| compound | symmetry | system | functional | remark | result |
|---|---|---|---|---|---|
| 4H-CSi | P6₃mc | Pb-for-C substitution, Wyckoff 2b site, 4-fold coordinated by Si, mean neighbour distance 1.88 Å | r²SCAN | this charge state isn't settled | r_min(Pb–Si), charge state q = +3 2.35 Å; Δr(Pb) from the lattice site, q = +3 0.08 Å; r_min(Pb–Si), charge state q = +2 2.34 Å; Δr(Pb) from the lattice site, q = +2 0.07 Å |
| alpha-quartz O₂Si | - | interstitial B atom, charge +2, spin 1/2, about C1 symmetry, nucleus: O with 2 Si at 1.59 to 1.63 Å, 2.67 Å from the atom with the most spin | HSE | this charge is never the stable one | p-projected spin magnetization within the atom's PAW sphere 0.034 electrons |